{"formula": "corundum (Al₂O₃)", "case": "Mo at an interstitial site, M_tot = 2 μ_B at q = +2, M_tot = 1 μ_B at q = +1", "xc": "HSE06 + one-dimensional multiphonon theory", "remark": "from an extrapolated curve; other routes probably dominate; such values missed their lab check badly, and real capture can be far faster", "direct multiphonon capture cross-section at 300 K (electron capture at charge +2) [cm²]": 3.6e-20, "direct multiphonon capture cross-section at 150 K (electron capture at charge +2) [cm²]": 4.8e-20, "direct multiphonon capture cross-section at 450 K (electron capture at charge +2) [cm²]": 5.8e-20, "direct multiphonon capture coefficient at 300 K (electron capture at charge +2) [cm³/s]": 6.8e-13, "activation energy of the capture cross-section near 300 K (electron capture at charge +2) [eV]": 0.01}
{"formula": "InGaZnO4", "sg": "P2/m", "case": "F on O's site next to Li on Zn's site, with its cations ordered, on the O site with 3 In + 1 Zn neighbours at a mean 2.12 Å, net spin 1 μB at charge +1 and 0 μB at charge 0, in a metastable form at charge +1", "xc": "DD-r²SCAN + one-dimensional multiphonon theory with HSE06 coupling", "remark": "from an extrapolated curve; such values missed their lab check badly, and real capture can be far faster", "direct multiphonon capture cross-section at 300 K (hole capture at charge 0) [cm²]": 1.4e-14}
{"formula": "α-quartz SiO2", "sg": "P3221", "case": "P on Si's site next to interstitial H, net spin 1 μB at charge +1 and 0 μB at charge 0, in a metastable form at charge +1", "xc": "DD-r²SCAN + one-dimensional multiphonon theory with HSE06 coupling", "remark": "one charge is never the lowest (negative U); one vibration describes it poorly; from an extrapolated curve; such values missed their lab check badly, and real capture can be far faster", "direct multiphonon capture cross-section at 300 K (hole capture at charge 0) [cm²]": 1.2e-17}
{"formula": "monoclinic HfO₂", "sg": "P2₁/c, No. 14", "case": "defect pair of H at an interstitial site and a vacancy on the O sublattice, O site, CN = 3 (Hf), d_avg = 2.08 Å, M = 0 μB (q = +3), 1 μB (q = +2)", "xc": "DD-r²SCAN + one-dimensional multiphonon theory with HSE06 coupling", "remark": "one charge is never the lowest (negative U); the pair isn't bound at some charges; from an extrapolated curve; other routes probably dominate; such values missed their lab check badly, and real capture can be far faster", "direct multiphonon capture cross-section at 300 K (electron capture at charge +3) [cm²]": 3.4e-18}
{"formula": "diamond cubic Si", "sg": "Fd-3m", "case": "Au on Si's site next to Ga on Si's site, net spin 1 μB at charge +1 and 2 μB at charge 0", "xc": "HISS + one-dimensional multiphonon theory with HSE06 coupling", "remark": "the spin is unsure; the carrier changes its orbital on the way; from an extrapolated curve; such values missed their lab check badly, and real capture can be far faster", "direct multiphonon capture cross-section at 300 K (hole capture at charge 0) [cm²]": 1.4e-14}
{"formula": "m-ZrO₂", "case": "Zr-site Sb, M_tot = 0 μ_B at q = +1, M_tot = 1 μ_B at q = 0", "xc": "HISS + one-dimensional multiphonon theory with HSE06 coupling", "remark": "one charge is never the lowest (negative U); the carrier changes its orbital on the way; from an extrapolated curve; near or past the s-wave limit, so it only shows fast capture; such values missed their lab check badly, and real capture can be far faster", "direct multiphonon capture cross-section at 300 K (electron capture at charge +1) [cm²]": 3.9e-13}
{"formula": "4H-SiC", "case": "defect pair of a vacancy on the C sublattice and Si-site vanadium, at the hexagonal C site and the quasi-cubic Si site, total magnetic moment 0 μB (charge -1) and 1 μB (charge -2), metastable state of charge -1", "xc": "HSE06 + one-dimensional multiphonon theory", "remark": "may be a broken-symmetry spin state; a lower electronic state was found; such values missed their lab check badly, and real capture can be far faster", "direct multiphonon capture cross-section at 300 K (electron capture at charge -1) [cm²]": 5.5e-19, "direct multiphonon capture cross-section at 150 K (electron capture at charge -1) [cm²]": 1e-19, "direct multiphonon capture cross-section at 450 K (electron capture at charge -1) [cm²]": 1.5e-18, "direct multiphonon capture coefficient at 300 K (electron capture at charge -1) [cm³/s]": 1.1e-11, "activation energy of the capture cross-section near 300 K (electron capture at charge -1) [eV]": 0.06}
{"formula": "wurtzite GaN", "sg": "P63mc", "case": "Ge on Ga's site next to a vacancy of N, net spin 0 μB at charge +2 and 1 μB at charge +1, in a metastable form at charge +1", "xc": "HSE06 + one-dimensional multiphonon theory", "remark": "the pair isn't bound at some charges; from an extrapolated curve; such values missed their lab check badly, and real capture can be far faster", "direct multiphonon capture cross-section at 300 K (electron capture at charge +2) [cm²]": 1.4e-13, "direct multiphonon capture cross-section at 150 K (electron capture at charge +2) [cm²]": 2.6e-13, "direct multiphonon capture cross-section at 450 K (electron capture at charge +2) [cm²]": 9.2e-14, "direct multiphonon capture coefficient at 300 K (electron capture at charge +2) [cm³/s]": 3.6e-06, "activation energy of the capture cross-section near 300 K (electron capture at charge +2) [eV]": -0.02}